Computed values

Q: What does B1WC give for AgC2N3 (silver(I) dicyanamide) (Pnma)?
A: The calculated Eg is 4.84 eV.

Q: What does MS1 give for MnRh2Al3 (P4/mmm) (+3% biaxial strain parallel to (110))?
A: The calculated Eg is 0.00 eV.

Q: What does HSE06 give for Mg4SiGeO8 (F-43m)?
A: The calculated Eg is 5.94 eV.

Q: What does B1WC give for Rb2KRhF6 (Fm-3m)?
A: The calculated Eg is 4.25 eV.

Task: estimate the rVV10 result for Ta5Pd (Cmmm).
Answer: calculated Eg 0.00 eV

Q: What does HSE12 give for ZnHg2TeSSe (P2_1)?
A: The calculated Eg is 1.15 eV.

Task: estimate the HSE06 result for perovskite lanthanum indium oxide.
Answer: calculated Eg 4.34 eV

Q: What does PBEsol give for dolomite-type BaB2TiO6 (R-3)?
A: The calculated Eg is 2.61 eV.